Computed values

Formula; Space group; Case; Method; Remark; Result; lab value
B2 MgSc; -; -; DFT-r2SCAN; without LO-TO splitting; highest-frequency Γ mode without LO–TO splitting 269 1/cm; -
ordered Ta0.5Nb0.5Co2; R-3m; -; MACE-MPA-0 (machine-learned potential); -; E_f -0.19 eV/atom; -
wurtzite AlN; -; P = 10 GPa; HSE06@PBE; -; calculated energy band gap 5.90 eV; AlN (P63mc) at ambient pressure: band gap = 5.9 eV
ordered Ta0.5Nb0.5N; Imm2; -; rVV10; -; E_f -1.16 eV/atom; -
Pb2HfTiO6; P4/mmm; -; revTPSS; -; harmonic average of the effective mass of holes over crystal directions 0.403 m0; -
ordered Rb0.4K0.6Cl; C2/m; biaxially strained by -1% in the (001) plane; DFT-PBEsol; -; V/N 27.0 Å³ per atom; -
L12 NbRu3; -; biaxially strained by -0.8% in the (001) plane; DFT-r2SCAN; -; "DOS within ~0.2 eV of EF 1.046 states/eV per atom; ⟨vF⟩ 5.145 10⁵ m/s; E(ε) − E(0) 1.954 meV per atom; average in-plane stress (σxx + σyy)/2 (tensile > 0) -2.950 GPa"; -
PdCo2NiSi8; C2/m; -; DFT-r2SCAN; -; DOS within ~0.4 eV of EF 0.181 states/eV per atom; -
FePt2Ni; P4/mmm; -; vdW-DF-C09; doubtful: it includes the strain energy of another functional's geometry; E_f -0.16 eV/atom; -
InGa2Al2Sb5; Imm2; -; DFT-PBEsol; -; frequency of the lowest Γ-point optical mode (negative values denote imaginary frequencies) 37.99 1/cm; -
TaGeC2; P3m1; -; DFT-r2SCAN; -; E_f 0.13 eV/atom; -
Al2YLuO6; P3m1; -; SevenNet-l3i5 (machine-learned potential); -; "GH 43.26 GPa; Hill-averaged Young's modulus 110.5 GPa; C11 263.6 GPa; C12 115.0 GPa; C13 44.78 GPa; C33 56.48 GPa"; -
In5AlP6; Pm; biaxially strained by -1% in the (001) plane; DFT-PBE; -; V/N 25.0 Å³ per atom; -
Ag2S; Cmcm; biaxially strained by +2.4% in the (100) plane; PBE0; -; calculated minimum vertical band gap 2.476 eV; unstrained Ag2S (α, acanthite, P21/c): band gap = 0.9 eV (300 K, direct)
ordered In0.5Ga0.5P; Pmc2_1; Pm configuration, 67% heteroatomic pairs; DFT-HSE06; -; calculated energy band gap 1.69 eV; In0.5Ga0.5P (phase not stated): band gap = 1.83 eV (p-type)
LiCuO2; Cmcm; -; MACE-MPA-0 (machine-learned potential); -; energy relative to the C2/m phase 48.60 meV per atom; -
Re2MoO9; Cmmm; -; DFT-PBE; doubtful; DOS within ~0.4 eV of EF 0.300 states/eV per atom; -
SnSi2; P3m1; -; DFT-PBEsol; -; E_f 0.14 eV/atom; -
WMo4As3P2; Cm; ε_biax = +2% in the (010) plane, all other strains zero; DFT-PBE; -; "nearest-neighbor distance averaged over all atoms 2.518 angstrom; minimum first-shell distance around Mo 2.492 angstrom; longest Mo–X distance (X = first-shell neighbor) 2.641 angstrom"; -
OsSb2; Pnnm; +2% uniaxial strain along [100]; DFT (LDA); -; "E(ε) − E(0) 5.519 meV per atom; σ (uniaxial, tension positive) 4.430 GPa"; -
Dy4Fe3C5; C2/m; -; DFT-PBE; -; V/N 15.0 Å³ per atom; -
VZrS4; P-3m1; cell parameters taken from HfZrS4; PBE+D3(BJ); -; "DOS within ~0.4 eV of EF 0.497 states/eV per atom; spin polarization near EF 83.76 %; highest spin magnetic moment among all atomic sites 1.263 μB"; -
YScAlN3; P3m1; -; DFT-PBE; -; me* 0.29 m0; -
V3Mn3Sn2; Pm; P = 5 GPa; MACE-MPA-0 (machine-learned potential); -; V/N 14.2 Å³ per atom; -
ordered Si1.5Ge0.5C; P3m1; P = 1.5 GPa; rev-vdW-DF2; -; DOS within ~0.4 eV of EF 0.220 states/eV per atom; -
AuSbS2; C2/m; -; DFT-PBE; -; "minimum first-shell distance around Au 2.589 angstrom; longest Au–X distance (X = first-shell neighbor) 2.589 angstrom"; -
Sr2Fe2OS2F2; I4/mmm; spins ferromagnetic; DFT-PBE; doubtful; spin polarization near EF -69.88 %; -
LuScTa2O8; Cm; -; DFT-r2SCAN; -; harmonic average of the effective mass of holes over crystal directions 7.222 m0; -
MgPbS2; P4/mmm; -; DFT (LDA); -; E_f -1.02 eV/atom; -
Ba2EuBr6; P4_2/mnm; -; PBE+U; -; magnetic moment per atom 0.78 μ_B/atom; -
MoCoSi; F-43m; -; PET-OMat-S (machine-learned potential); -; V/N 14.2 Å³ per atom; -
RuBC; P-6m2; -; DFT-PBE; "not the ground state; doubtful"; magnetic moment per atom 0.31 μ_B/atom; -